1. potassium bismuth oxide KBiO₂ (#166), at 5 GPa: PBE+D3 computed band gap 1.02 eV